## Cd2PbZnSTe3 in Amm2
r2SCANh+SOC results
calculated lowest direct bandgap: 0.859 eV